At the r2SCAN meta-GGA level, Al3PdHf2 in R-3m shows a formation energy of -0.68 eV atom⁻¹.
According to rSCAN, Al3NiPtCu in P4mm (remark: doubtful: it includes the strain energy of another functional's geometry) has a formation energy of -0.63 eV atom⁻¹.
According to OFR2, AlTiIrTa in F-43m (remark: not the ground state) has a formation energy of -0.51 eV atom⁻¹.
According to r2SCAN meta-GGA, RuMnTa2 in Fm-3m has a formation energy of -0.23 eV atom⁻¹.
At the rSCAN level, hafnium monosilicide (HfSi) in Cmcm (remark: doubtful: it includes the strain energy of another functional's geometry) shows a formation energy of -0.86 eV atom⁻¹. Experiment gives HfSi (Pnma) a formation enthalpy of -34 kcal/mol (298 K, listed as formation energy).
According to HSE06 hybrid DFT, RhNaRb2H6 in P-3m1 has a formation energy of -0.41 eV atom⁻¹.
At the r2SCAN meta-GGA level, Rb3CsC4N4 in Fmm2 shows a formation energy of -0.41 eV atom⁻¹.
According to r2SCAN meta-GGA, PtCo4 in Immm has a formation energy of -0.06 eV atom⁻¹.
At the r2SCAN meta-GGA level, W3Fe5 in R32 shows a formation energy of 0.24 eV atom⁻¹.
At the SevenNet-0 (machine-learned potential) level, CdBaH2O2F2 in Pm shows a formation energy of -2.04 eV atom⁻¹.
According to SCAN+rVV10, Cd2TaTi in P4/mmm (remark: doubtful: it includes the strain energy of another functional's geometry) has a formation energy of 0.08 eV atom⁻¹.
According to DFT-LDA, HfSH2 in R3m has a formation energy of -1.11 eV atom⁻¹.
According to DFT-LDA, Ag5YAs in P4/mmm (remark: doubtful: it includes the strain energy of another functional's geometry) has a formation energy of 0.06 eV atom⁻¹.
According to r2SCAN meta-GGA, Ga5B3N6As2 in P3m1 has a formation energy of -0.25 eV atom⁻¹.
At the BEEF-vdW level, AuCsTe in Cmcm shows a formation energy of -0.76 eV atom⁻¹.
According to r2SCAN meta-GGA, NbTaHfSi6 in P2 has a formation energy of -0.49 eV atom⁻¹.
At the SevenNet-l3i5 (machine-learned potential) level, GaCu2Ti in P63/mmc shows a formation energy of -0.24 eV atom⁻¹.
According to DFT (PBEsol), Co4AgNb in F-43m has a formation energy of -0.02 eV atom⁻¹.
According to DFT (PBEsol), Mg2NiN2 in Fmmm (remark: doubtful: it relaxed to a cell whose proportions differ from the given one's by over 8%) has a formation energy of -0.44 eV atom⁻¹.
According to DFT-LDA, NbRb4O4 in C2/m (remark: doubtful: it includes the strain energy of another functional's geometry) has a formation energy of -1.83 eV atom⁻¹.
According to PET-OMAD-S (machine-learned potential), strontium disulfide (SrS2) in I4/mcm has a formation energy of -1.47 eV atom⁻¹.
According to r2SCAN meta-GGA, InLi2Cl3 in Immm has a formation energy of -1.67 eV atom⁻¹.
At the SevenNet-0 (machine-learned potential) level, SnSrSc2O6 in R3 shows a formation energy of -2.87 eV atom⁻¹.
At the HSE06 hybrid DFT level, Be2CsCl5 in C2 shows a formation energy of -1.74 eV atom⁻¹.